Simulation summary

With r2SCAN meta-GGA, we obtain for Fr4Pa3O10 [I4/mmm, no. 139] a mean Fr Bader volume of 34.2 Å3, a mean Pa Bader volume of 15.8 Å3 and a mean O Bader volume of 14.9 Å3.
Calculations on CaOsSi [P4/nmm, no. 129] with r2SCAN meta-GGA yield a mean Ca Bader volume of 15.2 Å3, a mean Os Bader volume of 23.1 Å3 and a mean Si Bader volume of 22.4 Å3.
With r2SCAN+U, we obtain for Ca3Mn3(AsO4)4 [P21/c] a mean Ca Bader volume of 12.5 Å3, a mean Mn Bader volume of 11.3 Å3, a mean As Bader volume of 7.8 Å3 and a mean O Bader volume of 16.2 Å3.
With r2SCAN meta-GGA, we obtain for Ca2AlGe3 [Pnma, no. 62] a mean Ca Bader volume of 14.4 Å3, a mean Al Bader volume of 10.5 Å3 and a mean Ge Bader volume of 32.6 Å3.